First-principles data

crystal & space group & system & theory & polycrystalline longitudinal sound velocity [km/s] & S-wave velocity of the polycrystalline material [km/s] & θ$_D$ from the mean sound velocity [K] \\
\hline
C1 Mn2 & P-3m1 & - & GGA-PBEsol & 6.677 & 3.572 & 561.3 \\
CoCuBr$_2$I$_2$ & P1, triclinic & - & GGA-PBEsol & 1.978 & 1.176 & 125.0 \\
InMo$_4$Ti & F$\bar{4}$3m, cubic & on the lattice of TiFe4In & PET-OMat-S (machine-learned potential) & 7.485 & 3.287 & 464.4 \\
TiMnSb$_2$ & P$\bar{3}$m1, trigonal & - & GGA-PBEsol & 4.460 & 2.541 & 309.6 \\